DFT-r2SCAN run on cubic Cu (Fm-3m), in biaxial tension in (110), equal strains in the plane, free along its normal (remark: past the first instability in r2SCAN) finished: lowest vibrational frequency of a small supercell biaxially strained by 8% (rigid translations removed, imaginary shown as negative) = 2.04 THz, lowest vibrational frequency of a small supercell biaxially strained by 10% (rigid translations removed, imaginary shown as negative) = 1.50 THz, lowest vibrational frequency of a small supercell biaxially strained by 16% (rigid translations removed, imaginary shown as negative) = -1.83 THz
DFT-r2SCAN run on cubic Al (Fm-3m), in shear on (111) along [1-10], other stresses relaxed (remark: past the first instability in r2SCAN) finished: lowest vibrational frequency of a small supercell strained 17.5% in shear (rigid translations removed, imaginary shown as negative) = -1.77 THz
DFT-r2SCAN run on monoclinic Ga2O3 (C2/m), β-gallia-type structure, axes b < c < a, β = 104°, in shear on (001) along [010], other stresses relaxed finished: lowest vibrational frequency of a small supercell strained 8.8% in shear (rigid translations removed, imaginary shown as negative) = 2.68 THz
DFT-r2SCAN run on tetragonal MoSi2 (I4/mmm), C11b structure, in shear on (001) along [100], other stresses relaxed finished: lowest vibrational frequency of a small supercell strained 21% in shear (rigid translations removed, imaginary shown as negative) = 0.73 THz
DFT-r2SCAN run on hexagonal Ru (P63/mmc), under a constant hydrostatic pressure of 4 GPa, in tension along [0001], other stresses relaxed, stress and strain counted from the hydrostatic state finished: min. phonon freq. (5% tensile strain, small-supercell q-points, excl. Γ acoustic modes, imaginary if < 0) = 3.05 THz, min. phonon freq. (7.5% tensile strain, small-supercell q-points, excl. Γ acoustic modes, imaginary if < 0) = 0.47 THz
DFT-r2SCAN run on trigonal SiO2 (P3121), α-quartz structure, in tension along [10-10], other stresses relaxed finished: min. phonon freq. (42.5% tensile strain, small-supercell q-points, excl. Γ acoustic modes, imaginary if < 0) = 2.68 THz
DFT-r2SCAN run on cubic W (Im-3m), in compression along [110], other stresses relaxed finished: lowest phonon frequency at 10% compressive strain (small-supercell wavevectors, translational modes excluded, negative if imaginary) = 3.05 THz
DFT-r2SCAN run on C (Fd-3m), in compression along [111], other stresses relaxed finished: lowest phonon frequency at 26% compressive strain (small-supercell wavevectors, translational modes excluded, negative if imaginary) = 15.28 THz